First-principles data

When BaSr3Bi2O in Immm is calculated with r2SCAN+rVV10, the electron effective mass m* is 0.24 m0.
We ran r2SCAN+SOC on orthorhombic AuMgCsS2 in Cmme, orthorhombic and found that its electron effective mass m* is 0.44 m0.